Calculated properties

Compound & Case & Method & Remark & Result \\
\hline
OH-terminated α-cristobalite SiO2(101) with 4.9 single Si-OH groups per nm² & band of the torsion of OH bonded to Si (one mode per cell) at the reacting site before the step O-HfCl3* + N2H4 → O-HfCl2(NHNH2)* + HCl (earlier: HfCl4 binds at O-H and loses Cl as HCl), 1.6 nm² supercell & r2SCAN+rVV10 & such values missed their lab check in r2SCAN+rVV10 & harmonic wavenumber 509 cm-1; harmonic wavenumber with D in place of H 369 cm-1 \\
gas-phase dissociative electron attachment e⁻ + MoOCl(NEtMe) → MoOCl⁻ + NEtMe & - & PBE0-D3(BJ)//ωB97X-D3(BJ) & not checked against measurements; a ground state's spin is unsure & thermochemical threshold energy at 0 K 2.01 eV \\
aqueous Si-O scission with H2SO4 as the etching species (Si(OSiH3)2(OH)-OSiH3 cluster for SiO2) & associative route in 1 M pre-associated etchant with 3 extra explicit solvent waters & ωB97M-V/SMD//B3LYP-D4 & this method missed its lab check & Gibbs energy of the reactant complex relative to the separated reactants (25 °C) 25.3 kJ/mol; Gibbs energy of the first transition state relative to the separated reactants (Si-O forms and H transfer, 25 °C) 68.5 kJ/mol; Gibbs energy of the intermediate relative to the separated reactants (adduct, 25 °C) 68.5 kJ/mol; Gibbs energy of the product complex relative to the separated reactants (25 °C) 43.0 kJ/mol \\
the aqueous cleavage of the Si-N bond of Si(CH3)2(NH2)-NHSiH3 (a cluster model of SiCN) by acid hydrolysis with H3O⁺ & 3 further explicit waters, etchant at 1 mol/L, associative path & B3LYP-D4/C-PCM & this method missed its lab check; ωB97M-V's Si-N barriers are far below those from measured etch rates & Gibbs energy rise at 25 °C (between the two points that set ωB97M-V's barrier) 64.1 kJ/mol \\
neutral K atom interacting with a neutral Mn atom in vacuum & lowest-energy electronic solution found, head-on encounter, energy as ECM & scalar-relativistic PBE0 & not checked against measurements & distance of closest approach (at 1000 eV) 0.4868 Å; distance of closest approach (at 3000 eV) 0.326 Å \\
180° domain wall on the (21-30) plane in wurtzite InN & at +2% biaxial strain transverse to the polar axis, IDB* domain wall, kink-to-kink distance 2½ cells, step carried by the kinks already present & r2SCAN+rVV10 & not checked against measurements; one structure has almost no gap; small changes of the gap are unreliable & computed band gap (of a single domain, on the supercell's k-mesh) 0.1 eV; computed band gap (with the walls, on the supercell's k-mesh) 0.0 eV; valence band edge relative to a single domain's 0.08 eV; conduction band edge relative to a single domain's -0.02 eV \\
gas-phase reaction MgH2 → MgH + H & - & ωB97M(2)//PBE0-D3(BJ) & not checked against measurements & bond dissociation enthalpy at 298 K 291.0 kJ/mol \\
dissociative electron capture by gaseous TiCl(OH) to form the TiCl⁻ anion and neutral OH & - & CCSD(T)//ωB97X-D3(BJ) & not checked against measurements & thermochemical threshold energy at 0 K 4.20 eV \\
cubic Al3Zr & monocrystalline, zero surface specularity, mean over crystallographic orientations & r2SCAN + a Boltzmann size-effect model & not checked against measurements; its bulk resistivity comes from a calculation that missed its lab check & square-wire resistivity at 295 K (5 nm wide) 28.6 μΩ cm; square-wire resistivity at 295 K (10 nm wide) 19.1 μΩ cm; square-wire resistivity at 295 K (20 nm wide) 14.2 μΩ cm; square-wire resistivity at 295 K (50 nm wide) 11.5 μΩ cm \\
a Si dangling bond (backed by two Si and one O) with added H near the interface of Al2O3 on Si(001) & 0.6 Å into the Si from interface 1, the upper (001) face of Si against Al2O3 & r2SCAN & one site in one model; shallow levels aren't counted; a lower structure may be missing & stable charge across the gap of Si 0.00 e \\
sellaite (F2Mg) & Hf-for-Mg substitution & DD-RSH-CAM & - & zero phonon line (hole capture at charge +1) 9.30 eV; relaxation energy (hole capture at charge +1) 1.79 eV; mean phonon energy (hole capture at charge +1) 64 meV; lower bound on the Huang Rhys factor (hole capture at charge +1) 27.8; classical barrier to nonradiative capture (hole capture at charge +1) 7.87 eV; emission peak if radiative (hole capture at charge +1) 7.51 eV \\
GaN(0001) with 75% of the surface Ga atoms terminated by OH and 25% by H2O, after replacement of 1.0 OH/nm² with Cl & reaction OH(surface) + 1/2 Cl2(g) → Cl(surface) + 1/2 O2(g) + 1/2 H2(g), surface unit cell of 1.05 nm² & rev-vdW-DF2//r2SCAN+rVV10 & not checked against measurements; the polar slab has an unscreened field; the starting surface has a lower form & mean reaction energy (from zero up to this coverage) 0.96 eV \\